Computed values

bare TiN(100) slab, dicarbonyl(cyclopentadienyl)(ethyl)ruthenium adsorbed on a full inhibitor layer of butanethiol (bound by BuSH → C4H9S* + ½ H2; 5.6 per nm²), lateral cell area 1.78 nm², under 10 Pa of gas by transition-state theory on optB88-vdW//r²SCAN+rVV10 (remark: not checked against measurements; its electronic state is in doubt; the reference layer relaxed to a lower form; with estimated vibrations) → log₁₀ of the equilibrium fractional surface coverage of the undissociated molecule at 250 °C, reactions excluded -10.0
α-cristobalite SiO2(101) with 4.9 single silanols per nm², reaction O-H* + RuCp2 → O-Ru(C5H5)* + CpH (RuCp2 = bis(cyclopentadienyl)ruthenium), 1.63 nm² cell, gas at 10 Pa by transition-state theory on optB88-vdW//r²SCAN+rVV10 (remark: r2SCAN+rVV10 missed its lab check on sticking probabilities) → Arrhenius activation energy of the surface reaction starting from the adsorbed state at 250 °C 1.60 eV, base-10 logarithm of the unimolecular rate constant from the adsorbed state in s⁻¹ at 250 °C -3.0, log10 k$_{r}$ (reverse reaction, k$_{r}$ in s⁻¹) at 250 °C 7.8, log10 of the site-normalized forward reaction rate in s⁻¹ at 250 °C, treating the reaction as irreversible -7.6
clean ruthenium (0001) surface, reaction [C8H17S]* + Hf(NMe2)4 → NMe2* + [C8H17S]Hf(NMe2)3 (Hf(NMe2)4 = tetrakis(dimethylamido)hafnium) at a full inhibitor layer of 1-octanethiol (bound by OctSH → C8H17S* + ½ H2; 5.7 per nm²), lateral cell area 1.57 nm², under 10 Pa of gas by transition-state theory on rev-vdW-DF2//r²SCAN+rVV10 (remark: not checked against measurements; an inhibitor lifts off the surface, over an unknown barrier; from a constrained structure, not a true saddle; the final products' energy is unknown; with estimated vibrations) → base-10 logarithm of the per-site net rate in s⁻¹ at 150 °C, assuming no competing reactions -106.5, base-10 logarithm of the per-site net rate in s⁻¹ at 250 °C, assuming no competing reactions -87.5, base-10 logarithm of the per-site net rate in s⁻¹ at 350 °C, assuming no competing reactions -74.5
clean copper (111) surface, dicarbonyl(cyclopentadienyl)(ethyl)ruthenium adsorbed on a full inhibitor layer of aniline (bound by aniline → C6H6N* + ½ H2; 5.4 per nm²), 1.48 nm² surface unit cell by optB88-vdW//r²SCAN+rVV10 (remark: not checked against measurements) → molecular adsorption energy (negative if bound) -0.63 eV
W(110) surface covered by half a monolayer of oxygen on triply coordinated sites in a (2×1) pattern, bis(cyclopentadienyl)ruthenium adsorbed, 1.13 nm² surface unit cell by transition-state theory on rev-vdW-DF2//r²SCAN+rVV10 (remark: not checked against measurements) → activation energy for molecular desorption from the Arrhenius equation at 250 °C 0.51 eV, log10 of the first-order rate constant for molecular desorption in s⁻¹ at 150 °C 10.0, log10 of the first-order rate constant for molecular desorption in s⁻¹ at 250 °C 11.2, log10 of the first-order rate constant for molecular desorption in s⁻¹ at 350 °C 11.9, log10 of the first-order rate constant for molecular desorption in s⁻¹ at 450 °C 12.5
amorphous HfO$_{2}$ film surface with an areal OH density of 6.7/nm², reaction O-H* + GaMe3 → O-GaMe2* + CH4 (GaMe3 = trimethylgallium) at a full inhibitor layer of (dimethylamino)trimethylsilane (bound by SiMe3(NMe2) + H* → SiC3H9* + C2H7N; 2.5 per nm²), lateral cell area 1.19 nm², under 10 Pa of gas by transition-state theory on rev-vdW-DF2//r²SCAN+rVV10 (remark: not checked against measurements; one patch of a glass that a learned potential made; with estimated vibrations) → base-10 logarithm of the per-site net rate in s⁻¹ at 150 °C, assuming no competing reactions -4.6, base-10 logarithm of the per-site net rate in s⁻¹ at 250 °C, assuming no competing reactions -4.4, base-10 logarithm of the per-site net rate in s⁻¹ at 350 °C, assuming no competing reactions -4.2